We ran LDA on a (10-11)-oriented surface of hexagonal diamond Sn (H-passivated thin film, t = 8.8 Å) and found that its CBM depth below vacuum is 4.05 eV. We ran vdW-DF-C09 on a (11-20)-oriented surface of Ga<sub>2</sub>Al<sub>3</sub>P<sub>4</sub>As in R3m (film 7.8 angstroms in thickness) and found that its CBM depth below vacuum is 4.22 eV.